PBE+D3(BJ) run on BiSb3Te6 [No. 8] finished: a-axis lattice constant = 7.448 Å, lattice constant b = 4.300 Å, c lattice constant = 20.13 Å
r2SCAN run on B6P5As [Cm], S substituting for P (site 4 of 5), 1 in 15 finished: a-axis lattice constant = 10.70 Å, lattice constant b = 3.241 Å, c lattice constant = 9.137 Å, doped-site bond distance d_avg, averaged over the 4 nearest neighbours = 1.996 Å, change in average atomic volume = -0.116 %
PBEsol run on FePt2Ni3 [P4/mmm] finished: a-axis lattice constant = 2.635 Å, c lattice constant = 10.58 Å
PBE run on Pb2AlNbO6 [P4/mmm] finished: a-axis lattice constant = 3.984 Å, c lattice constant = 7.891 Å
PBEsol run on HfCoNiSi2 [No. 12], Zn-for-Co substitution, 1 in 6 finished: a-axis lattice constant = 10.38 Å, lattice constant b = 3.695 Å, c lattice constant = 7.393 Å, doped-site bond distance d_avg, averaged over the 4 nearest neighbours = 2.341 Å, change in average atomic volume = 1.131 %
PBE run on ordered Zr0.25Ti0.75O2 [No. 10] finished: a-axis lattice constant = 4.699 Å, lattice constant b = 3.056 Å, c lattice constant = 9.415 Å
LDA run on WReO6 [No. 123] finished: a-axis lattice constant = 5.332 Å, c lattice constant = 3.769 Å
PBEsol run on ordered Mg0.75Zn0.25O [No. 25], Al-for-Zn substitution, under +0.75% of biaxial strain in the (010) plane ({0001} on the underlying hexagonal axes), 1 in 4 finished: a-axis lattice constant = 3.518 Å, lattice constant b = 4.209 Å, c lattice constant = 6.070 Å, doped-site bond distance d_avg, averaged over the 5 nearest neighbours = 1.892 Å, change in average atomic volume = 0.026 %